DFT results

Formula & Space group & Theory & Calculated smallest direct gap [eV] & Calculated band gap with SOC [eV] \\
\hline
Gd3Si2O8Br & No. 62 & HSE06 & 5.67 & 5.63 \\